First-principles data

| compound | system | method | remark | result |
|---|---|---|---|---|
| interstitial hydrogen near the interface of SiO2 with Si0.75Ge0.25(001) pseudomorphically strained to Si | 5.6 Å into the amorphous SiO2 from interface 1, bonded to 1 O at charge +1, bonded to 1 Si at charge -1 | r2SCAN | one site in one model; its depth differs with its charge; the same calculation in HSE06 missed its lab check | effective U for charge state 0 -1.17 eV |
| a shorted capacitor of polar (Pca21) Hf0.5Zr0.5O2 (001) between Ti-ended TiN(111) electrodes | 8 cation planes thick, ordered alloy, rock-salt TiN strained to fit the film, abrupt single-domain model, polarization counted from cubic fluorite, polarized from bottom to top, with one O vacancy between cation planes 3 and 4 from the bottom, on a site that is fourfold in the bulk, one per 79 Å², neutral cell, planes counted from the interface that the polarization points away from | r2SCAN+rVV10 | not checked against measurements; the film became distorted at an interface | DOS at the Fermi level in cation layer 1 0.24 per eV per cation; DOS at the Fermi level in cation layer 2 0.014 per eV per cation; DOS at the Fermi level in cation layer 3 0.0020 per eV per cation; DOS at the Fermi level in cation layer 4 0.00054 per eV per cation; DOS at the Fermi level in cation layer 5 0.0014 per eV per cation; DOS at the Fermi level in cation layer 6 0.016 per eV per cation |
| product complex for MoOCl4 + Si(OSiH3)3 → MoOCl3 + SiCl(OSiH3)3 in the gas phase | doublet; second reactant: a molecular model of an E′ centre, which is a threefold Si with an unpaired electron; surface modeled: silica | ωB97X-D3(BJ) | - | Mo–Cl distance (bond broken in the reaction) 2.62 angstrom; MBO of the Mo–Cl bond that breaks in the reaction 0.41; Si-Cl bond distance (bond that forms during the reaction) 2.09 angstrom; Si-Cl Mayer bond order (bond formed by the reaction) 0.96 |
| clean Mo(110) | surface Mo atom (bonded to 10 Mo, and to O of the adsorbate; 0.1 Å above the adsorbate-free surface's top heavy atom; one of 2 alike) beside reacted MoOCl4 (split into ClMoO (on Mo) and 3 × Cl (on Mo)), coverage 0.89 per nm² | r2SCAN ΔSCF on r2SCAN+rVV10 geometries | its lab check passed, but had no case like this; other products may be lower | Mo 3d5/2 BE (vs. EF, one-point calibration to experiment) 227.91 eV; molybdenum 3d5/2 core-electron binding energy shift (ΔCEBE) from the same level in the substrate 0.02 eV; initial-state Mo 3d5/2 chemical shift referenced to the substrate signal 0.14 eV; final-state (screening) contribution to the Mo 3d5/2 binding energy shift from the substrate line -0.12 eV |